Calculated properties

Ti$_2$SeS in P$\bar{6}$m2, m/n superlattice, m = 1, n = 1
functional: HSE06 hybrid DFT
average DOS within approximately ±0.4 eV of the Fermi level: 0.154 states/eV per atom

Fe$_6$AlGa in P4/mmm, m/n superlattice, m = 1, n = 1
functional: PBEsol+DMFT
calculated band gap: 0.00 eV